[DFT-r2SCAN] NaCu3O2 (Ibam): m*_DOS (electrons) = 1.9 mₑ, effective density of states in the conduction band at 300 K = 6.5e+19 per cm³, energy offset of the second conduction band from the first = 0.30 eV, effective mass of a hole (m*h) = 1.5 mₑ, mdh* = 2.7 mₑ, hole effective density of states (Nv) at 300 K = 1.1e+20 per cm³
[DFT-r2SCAN] Y2CoPt (Amm2): n(Y 4d) per atom summed over filled states = 2.0, centre of gravity of the occupied Y 4d states with respect to the Fermi energy = -2.29 eV, n(Co 3d) per atom summed over filled states = 7.8, centre of gravity of the occupied Co 3d states with respect to the Fermi energy = -2.20 eV, n(Pt 5d) per atom summed over filled states = 9.0, centre of gravity of the occupied Pt 5d states with respect to the Fermi energy = -3.81 eV
[DFT-HSE06] BaVF7 (P21/m): theoretical bandgap energy = 4.30 eV
[DFT-r2SCAN] Y3Pt2Zn (P4/mmm): elastic constant C11 = 151 GPa, elastic constant C12 = 85.4 GPa, elastic constant C13 = 64.2 GPa, elastic constant C33 = 141 GPa, elastic constant C44 = 39.1 GPa, elastic constant C66 = 44.4 GPa
[DFT-r2SCAN] HfZrPd (P4/mmm): average Pd Bader charge = -1.52 e
[DFT-r2SCAN] IrAuIn4 (P4/mmm) (remark: metallic, and in good metals electrons carry most of the heat): ratio of bulk modulus to shear modulus = 3.33, longitudinal wave velocity = 3.59 km/s, transverse sound velocity = 1.66 km/s, average sound speed v_avg = 1.87 km/s, Debye temperature (ΘD) = 198 K, κL,min = 0.48 W/mK
[DFT-r2SCAN] Hf2TiGa (P4/mmm): elastic constant C11 = 154 GPa, elastic constant C12 = 67.1 GPa, elastic constant C13 = 90.7 GPa, elastic constant C33 = 169 GPa, elastic constant C44 = 88.7 GPa, elastic constant C66 = 71.1 GPa
[DFT-r2SCAN] Ba2PdRuO6 (I4/m): magnetization M = 0.00 Bohr magnetons per atom
[r2SCAN+rVV10] NaCeSe4 (P4/nbm): hole effective mass mh* in the (001) plane = 2.6 mₑ
[r2SCAN + SOC] ordered AgTe0.5Se0.5S (Cc): r2SCAN+SOC band gap = 1.04 eV
[DFT-r2SCAN] Ta2Mo (P4/mmm): spectral width of the hyperbolic regime = 0.00 eV, mean imaginary part of the interband dielectric function from 800 to 2500 nm = 38
[DFT-r2SCAN] K2Tc3S6 (C2/c): formation energy relative to the convex hull = 0.0 meV per atom, cohesive energy = 4.48 eV/atom, calculated density = 3.90 g/cc
[r2SCAN+rVV10] SnAs3Te6 (P21/m): 5s-projected local density of states at the Fermi level per eV per tin atom = 0.38, 5p-projected local density of states at the Fermi level per eV per tin atom = 0.093, 4s-projected local density of states at the Fermi level per eV per arsenic atom = 0.042, 4p-projected local density of states at the Fermi level per eV per arsenic atom = 0.075, 5s-projected local density of states at the Fermi level per eV per tellurium atom = 0.005, 5p-projected local density of states at the Fermi level per eV per tellurium atom = 0.32
[DFT-r2SCAN] SrLaIr4Ge4 (P4/mmm): Fermi-level density of states g(EF) in the presence of SOC = 0.40 per eV per atom
[r2SCAN+rVV10 shifted to the HSE06 gap] K6Si2OS6 (P21/c): refractive index for 589 nm light polarised at an angle of 42° to the a-axis = 1.81, n (λ = 589 nm, E at 21° to c) = 1.93, index of refraction for b-polarized light (589 nm) = 1.93
[DFT-r2SCAN] CeRh2Si2 (I4/mmm): small-sphere absorption in water over the 400–700 nm range = 19 μm²/μm³, small-sphere absorption in water over the 700–1350 nm range = 4.2 μm²/μm³